We ran HSE06 hybrid DFT on soluble anhydrite (calcium sulfate) (P6_222, No. 180) and found that its calculated min. direct gap is 7.60 eV.
When AuLi3S2 (Ibam, No. 72) is calculated with HSE06 hybrid DFT, the calculated min. direct gap is 2.74 eV and the calculated band gap including spin-orbit coupling is 2.55 eV.
We ran HSE06 hybrid DFT on CaIn2S4 (Pnma) and found that its calculated min. direct gap is 2.64 eV. Experiment gives CaIn2S4 (Fd-3m) an optical gap of 2.03 eV (powder, direct, hydrothermal microspheres, UV-Vis DRS Tauc plot).
When ZnAg2SiO4 (Pc, No. 7) is calculated with r²SCAN+rVV10, the calculated min. direct gap is 1.12 eV.
We ran HSE06 hybrid DFT on alpha-PbO2-type germanium dioxide (Pbcn, No. 60) and found that its calculated min. direct gap is 3.98 eV. Experiment gives GeO2 (rutile, P42/mnm) a band gap of 4.68 eV.
When scheelite calcium tungstate is calculated with HSE06 hybrid DFT, the calculated min. direct gap is 5.83 eV, the theoretical density is 6.05 g/cm3 and the decomposition energy (negative if stable) is -115 meV atom⁻¹. In experiments on CaWO4 (I41/a), the density is 6.06 g/cm³ (phosphor).
We ran HSE06 hybrid DFT on Rb3Ta(O2)4 (I-42m) and found that its calculated min. direct gap is 5.65 eV.
When HgCo(SeCN)4 (cobalt mercury selenocyanate) (I-4, No. 82) is calculated with HSE06 hybrid DFT, the calculated min. direct gap is 3.30 eV and the calculated band gap including spin-orbit coupling is 3.06 eV.
We ran HSE06 hybrid DFT on GaNdGe2O7 (P2_1/c, No. 14) (remark: 4f levels left out) and found that its calculated min. direct gap is 5.16 eV.
When In2Ag2TeSe3 (C2, No. 5) is calculated with HSE06 hybrid DFT, the calculated min. direct gap is 0.92 eV and the calculated band gap including spin-orbit coupling is 0.81 eV.
When Hg5CsCl11 (C2/m, No. 12) is calculated with HSE06 hybrid DFT, the calculated min. direct gap is 4.18 eV and the calculated band gap including spin-orbit coupling is 3.90 eV.
We ran HSE06 hybrid DFT on ordered Mg0.75Cd0.25S (Pm-3m, No. 221) and found that its calculated min. direct gap is 2.32 eV.
When orthorhombic lanthanum indate is calculated with HSE06 hybrid DFT, the calculated min. direct gap is 4.31 eV.
We ran HSE06 hybrid DFT on Ta4Li2O11 (R-3c, No. 167) and found that its calculated min. direct gap is 5.18 eV and its calculated band gap including spin-orbit coupling is 4.89 eV.
We ran HSE06 hybrid DFT on CdAlSbSe (R3m) and found that its calculated min. direct gap is 1.27 eV and its calculated band gap including spin-orbit coupling is 1.06 eV.
When Sn3RbAs3 (Pnma, No. 62) is calculated with HSE06 hybrid DFT, the calculated min. direct gap is 1.19 eV and the calculated band gap including spin-orbit coupling is 0.98 eV.